DFT results

HKO in Cmc2₁ by GGA-PBEsol -> static ε_r 8.6
Br₆PbPd in R3̄m by r²SCAN (remark: doubtful) -> static ε_r 15.3
AlGa₂P₂Sb in Cm, +2% (100) biaxial strain, out-of-plane dimension fixed by GGA-PBEsol (remark: doubtful) -> static ε_r 14.5
CLu₂N₂O₂ in P6₃/mmc by GGA-PBEsol -> static ε_r 11.7
B₂O₆SnTi in R3̄, -1.6% (112̄0) biaxial strain by GGA-PBEsol -> static ε_r 81.0
Cd₄SSe₃ in I4̄2m by r²SCAN (remark: doubtful) -> static ε_r 9.9
AsO₅Ta in P4/nmm by r²SCAN -> static ε_r 15.0
SrSnF6 in P312 by GGA-PBEsol -> static ε_r 5.9
10H-silicon carbide in P3m1, +0.5% uniaxial strain parallel to [0001] by GGA-PBEsol -> static ε_r 10.6; vs measured: unstrained SiC (α, P63mc): static permittivity = 9.7 (static (0 Hz))
Cl₄CuIn in I4̄ by GGA-PBEsol (remark: doubtful) -> static ε_r 5.9
AsAuCs₂ in Cmcm, P = 2 GPa by GGA-PBEsol (remark: doubtful) -> static ε_r 13.1
Al₂GaIn₃P₆ in Pmm2 by GGA-PBEsol -> static ε_r 12.6
AsBiMg₂Rb₂ in P4mm by GGA-PBEsol (remark: doubtful) -> static ε_r 14.6
Ag₄OSe in P4mm by r2SCAN+D3(BJ) (remark: doubtful: it relaxed to a cell whose proportions differ from the given one's by over 8%) -> static ε_r 11.2
CdMg3O4 in Cmmm by GGA-PBEsol -> static ε_r 14.1
LaO₆PbSb in P312 by r²SCAN -> static ε_r 15.1
Be₂MgSSe₂ in Cc by r²SCAN -> static ε_r 7.5
B₆PSb₅ in P31m, +4.5% shear deformation between [112̄0] and [0001] by r²SCAN (remark: doubtful) -> static ε_r 11.1
LaLiPtSn in F4̄3m by GGA-PBEsol (remark: doubtful) -> static ε_r 32.6
Cd₂Se₄Sn in I4̄2m by r²SCAN -> static ε_r 9.6
AlCl₆Cs₂Rb in Fm3̄m by r2SCAN+D3(BJ) -> static ε_r 7.4
CdMgO₄Pt in Imma by r²SCAN -> static ε_r 9.4
Cs2KAc3Te6 in C2/m by r²SCAN -> static ε_r 11.3
Mg2SeTe in P3m1 by r2SCAN+D3(BJ) -> static ε_r 7.1
AsGePZn in Cc by GGA-PBEsol (remark: doubtful) -> static ε_r 15.8
CsKRbBiF6 in R3 by r2SCAN+D3(BJ)-ATM -> static ε_r 7.3
low cristobalite (silica) by r2SCAN+D3(BJ) -> static ε_r 4.0; vs measured: static permittivity = 3.81 (cristobalite, ceramic, microwave frequency)
Ba2SbAsO6 in Fm-3m by GGA-PBEsol -> static ε_r 133.7
Mg3BeTe4 in P-43m by GGA-PBEsol -> static ε_r 8.5
F₆PbPd in R3̄ by GGA-PBEsol -> static ε_r 9.7
GaIn₃Mg₂O₈ in R3̄m by GGA-PBEsol -> static ε_r 10.2
NaAgF6 in R-3, -1% uniaxial strain along [1-100] by r²SCAN -> static ε_r 4.1